formula, space group, method, result
Y2PdPt, #11, r²SCAN, Im ε_inter at ħω = 0.5 eV 33; Im ε_inter at ħω = 0.75 eV 34; Im ε_inter at ħω = 1 eV 24; Im ε_inter at ħω = 1.25 eV 21; Im ε_inter at ħω = 1.5 eV 18; Im ε_inter at ħω = 2 eV 14
CaRh6Zn5, #71, r²SCAN, Im ε_inter at ħω = 3 eV 12; Im ε_inter at ħω = 5 eV 6.5